Simulation summary

| compound | space group | functional | result |
|---|---|---|---|
| orthorhombic intermetallic Cu2Au8Sn | Cmmm, no. 65 | r²SCAN | reflectance at 450 nm 56 %; reflectance at 550 nm 62 %; reflectance at 633 nm 69 %; reflectance at 650 nm 70 % |
| C33H33Fe3MoO3P3 | R3 | r2SCAN+rVV10 | computed direct band gap 3.04 eV |
| ScPdSn4 | I4/mcm | r²SCAN | hyperbolic window width 0.00 eV; average interband contribution to Im(ε) in the 800–2500 nm range 49 |
| orthorhombic lanthanum cobalt nitride La2CoN3 | Immm, no. 71 | r²SCAN | unsigned quadrupole coupling constant (QCC) of Co 50.1 MHz; frequency of the uppermost Co NQR line 10.6 MHz |
| orthorhombic NH4V(HPO3)2 | Cmc21, no. 36 | r2SCAN+U+rVV10 | conduction-band mass along the layers 13 m₀; m*_DOS (electrons) 19 m₀; effective density of states for electrons at T = 300 K 2.1e+21 per cm³; energy offset of the next same-spin conduction band 0.00 eV; hole eff. mass 7.7 m₀; in-plane hole effective mass m*h,∥ 5.3 m₀ |
| tetragonal potassium ruthenium oxide K4RuO4 | I4/m, no. 87 | r²SCAN | shear modulus G 16.1 GPa; tensile modulus 41.9 GPa; Poisson's ratio (μ) 0.30; D_calc 3.28 g/cc; hydrostatic bulk modulus 34.0 GPa; universal anisotropy index A^U 1.5 |
| tetragonal intermetallic BaIn6Ga2 | P4/mmm, no. 123 | r²SCAN | ΔEf -0.21 eV per atom |
| rhombohedral Cs2B12Cl12 | R-3, no. 148 | r²SCAN | average Cs Bader charge 0.91 e; average B Bader charge 0.57 e; average Cl Bader charge -0.72 e |
| monoclinic nickel iridium antimonide NiIr3Sb8 | P2/m, no. 10 | r²SCAN | ΔEf -0.34 eV per atom |
| monoclinic lithium thorium bromide LiThBr5 | C2/c, no. 15 | r2SCAN+rVV10 | V/N 35.8 Å³ per atom |
| tetragonal Ba3Sc2O5F2 | I4/mmm, no. 139 | r2SCAN shifted to the HSE06 gap | direct-transition absorption onset at α = 1 × 10⁴ cm⁻¹ 5.79 eV; computed absorption onset relative to the band gap 0.31 eV; direct-transition absorption onset at α = 10 × 10⁴ cm⁻¹ 6.06 eV; optical absorption coefficient for vertical transitions at a wavelength of 589 nm 0.00 per μm; η_max of an ideal 0.5 μm thick solar cell (direct transitions only) 0.0 % |
| orthorhombic MnWO3F2 | Cmcm, no. 63 | r2SCAN+U | per-atom electron population of the occupied F(2p) states 5.7; occupied F 2p band center relative to the valence band maximum -4.46 eV |
| orthorhombic calcium palladium germanide CaPd2Ge | Pnma, no. 62 | r²SCAN | average Ca Bader charge 1.40 e; average Pd Bader charge -0.66 e; average Ge Bader charge -0.09 e |
| K2DyTmTe4 | P2/m | r2SCAN+rVV10 | electron mass parallel to the b-axis 0.41 m₀; electron m* at 3° relative to the a axis 0.43 m₀; electron effective mass at 3° from c* 0.76 m₀ |
| orthorhombic intermetallic LaRhBi | Pnma, no. 62 | r²SCAN | average atomic basin volume of lanthanum from Bader analysis 22.6 Å3; average atomic basin volume of rhodium from Bader analysis 23.9 Å3; average atomic basin volume of bismuth from Bader analysis 27.6 Å3 |
| NiSc7Br12 | R-3 | r2SCAN+rVV10 | average Ni Bader charge -2.66 e; average Sc Bader charge 1.64 e; average Br Bader charge -0.74 e |